Calculated properties

r2SCAN gives an O atom (of a hydroxyl; neighbours Ga at 1.86 Å (which has 4 O), Ga at 1.90 Å (4 O); H at 1.033 Å; 1.03 Å from the defect) at interstitial H (charge +1; as a hydroxyl; nearest metals Ga at 2.3 Å, Ga at 2.3 Å, Zn at 2.5 Å, In at 2.9 Å and In at 3.0 Å) in low-density a-InGaZnO4 (ρ = 5.53 g/cm³) (remark: such values missed their lab check; a learned potential made the glass; includes a lasting rearrangement of the glass) a ¹⁷O quadrupole coupling C_Q (eQV_zz/h) of 6.92 MHz and a η_Q of 0.04.